{"formula": "InSiTe₃", "case": "nanosheet", "xc": "hybrid DFT (HSE06)", "calculated band gap [eV]": 1.48}
{"formula": "ScTiIr", "sg": "P-62m, #189", "case": "(10-10)-oriented surface, 15.0 Å thick film", "xc": "DFT (r2SCAN)", "calculated band gap [eV]": 0.00}
{"formula": "Pd3AgZn", "sg": "C2/m", "xc": "hybrid DFT (HSE06)", "calculated band gap [eV]": 0.00}
{"formula": "Ba₂Zn₂PAsO", "sg": "Cm, #8", "case": "(010)-oriented surface, 6.1 Å thick film", "xc": "GAM", "calculated band gap [eV]": 0.75}
{"formula": "Sc₂TaNbGe₂", "case": "(001) surface slab, thickness ≈ 15 Å, Zr substituted for the outermost Sc", "xc": "HISS", "calculated band gap [eV]": 0.00}
{"formula": "Ba₃Au", "sg": "Cmcm, #63", "case": "(110)-oriented surface, 12.6 Å thick film", "xc": "r2SCAN+rVV10", "calculated band gap [eV]": 0.00}
{"formula": "ScTe₄", "case": "(100) surface slab, thickness ≈ 13 Å, Se substituted for the outermost Te", "xc": "LDA+SOC", "calculated band gap [eV]": 0.00}
{"formula": "VZnGa₂", "case": "(100) surface slab, ca. 9 Å thick", "xc": "vdW-DF-C09", "calculated band gap [eV]": 0.00}
{"formula": "Ta₅VMo₄", "sg": "P4/mmm, #123", "xc": "r2SCAN+SOC", "calculated band gap [eV]": 0.00}
{"formula": "LiMgCl₂Br", "sg": "P2₁/m, #11", "case": "(010)-oriented surface, 5.6 Å thick film", "xc": "hybrid DFT (HSE06)", "calculated band gap [eV]": 5.73}
{"formula": "Fr₂PoCl₄Br₂", "sg": "I4/mmm, #139", "case": "(101)-oriented surface, 12.4 Å thick film", "xc": "DFT (r2SCAN)", "calculated band gap [eV]": 3.35}
{"formula": "Cu₂SnBr₆", "sg": "R-3, #148", "case": "nanosheet, 4 monolayers", "xc": "HSE06+D3", "calculated band gap [eV]": 1.64}
{"formula": "L12 TaRh₃", "case": "(111)-oriented surface, 13.3 Å thick film", "xc": "r2SCAN+SOC", "calculated band gap [eV]": 0.00}
{"formula": "K2HgGeSe4", "sg": "I-42m", "case": "(100) surface, 4.0 Å film", "xc": "hybrid DFT (HSE06)", "calculated band gap [eV]": 2.75}
{"formula": "LaCu₂F₆", "sg": "C2/m, #12", "case": "(010)-oriented surface, 8.1 Å thick film", "xc": "hybrid DFT (HSE06)", "calculated band gap [eV]": 0.83}
{"formula": "NbCo", "sg": "Pnma, #62", "xc": "GAM", "calculated band gap [eV]": 0.00}